{"compound": "Hf2TiN2", "space_group": "C2/m", "method": "DFT-PBEsol", "volume [Å³/atom]": 12.8}
{"compound": "NiCu2Al", "space_group": "Cm", "method": "BEEF-vdW", "density of states within about 0.4 eV of the Fermi level [states/eV per atom]": 0.488}
{"compound": "Y3Cu4Si2(001) surface", "space_group": "C2/m", "system": "7.7 Å thick", "method": "DFT-PBEsol", "work function [eV]": 3.68}
{"compound": "Y2Fe3Al(10-10) surface", "space_group": "P6_3/mmc", "system": "4.5 Å thick", "method": "DFT-HSE06", "net magnetic moment [μB/atom]": 1.16}
{"compound": "ordered Mg0.25Cd0.25Zn0.5Te", "space_group": "R3m", "method": "PET-OMat-S (machine-learned potential)", "lowest optical phonon at the zone centre (negative if imaginary) [cm⁻¹]": 26.61}
{"compound": "Y6MnSn2", "system": "film, in (10-10) orientation,, ca. 14 Å thick, in the ordered crystal's own setting", "method": "DFT-r2SCAN", "net magnetic moment [μB/atom]": 0.02}
{"compound": "Hf2NbB6", "space_group": "P6/mmm", "method": "BLYP", "volume [Å³/atom]": 10.1}
{"compound": "Ti4AlN3", "space_group": "P6_3/mmc", "system": "point defect As_Al, 12.5% As substitution", "method": "DFT-HSE06", "calculated gap between filled and empty levels [eV]": 0.000}